First-principles data

[LAK on r2SCAN geometries] InGaZnO4 (amorphous, quench rate = 270 K/ps), In atom (bonded to 5 O; to 6 O without the defect; 3.43 Å from the defect) at an O vacancy holding two H (charge 0; as two H on metals; the missing O was bonded to 1 In, 1 Ga and 2 Zn; nearest metals Ga at 1.9 Å, Zn at 2.1 Å, Zn at 3.1 Å, In at 3.3 Å and In at 3.4 Å) (remark: such values missed their lab check, which had only other elements; a learned potential made the glass; includes a lasting rearrangement of the glass): quadrupole coupling C_Q of ¹¹⁵In = 265 MHz